DFT results

DFT (PBE) run on W-Al compound WAl₅ [P6₃22, No. 182], (10-10)-oriented surface, film thickness 12.8 Å finished: work function φ = 4.1 eV
PET-OMat-S (machine-learned potential) run on lithium iron phosphide LiFeP [P4/nmm, No. 129], neutral P-site vacancy (V_P), 24-atom supercell, referenced to the pure elements finished: defect formation enthalpy ΔHf = 3.9 eV
r2SCAN meta-GGA run on thorium palladium silicide ThPd₂Si₂ [I4/mmm, No. 139], Pt atom occupying a Pd lattice site (Pt_Pd), on 1 of 10 sublattice sites finished: density of states N(E) averaged over approximately EF ± 0.4 eV = 0.446 states/eV per atom
r2SCAN meta-GGA run on (100)-oriented D023 TiAl₃ surface, film thickness 7.8 Å finished: work function φ = 4.4 eV
DFT (PBE) run on (100)-oriented ordered Ga₀.₂₅Al₀.₇₅ surface [P2₁/m, No. 11], film thickness 13.3 Å finished: surface energy per unit area = 0.6 J/m²
PET-OMat-S (machine-learned potential) run on (100)-oriented RuGeS surface [Pmn2₁, No. 31], film thickness 4.5 Å finished: surface energy per unit area = 1.3 J/m²
DFT (PBE) run on Li₂Zn₂PAs [R3m, No. 160], C atom occupying a P lattice site (C_P), +1.2% biaxial strain in the (0001) plane (cubic {111}), 1 in 4 substituted finished: substitution energy = 3.7 eV
DFT (PBEsol) run on (100)-oriented In₂AlNSb₂ surface [I-4m2, No. 119], film thickness 4.1 Å finished: density of states N(E) averaged over approximately EF ± 0.2 eV = 0.146 states/eV per atom